CaPdZn$_{2}$Ga (Imm2)
functional: DFT-r2SCAN
spectral extent of optical hyperbolicity: 0.00 eV
average interband ε₂ between 800 and 2500 nm: 36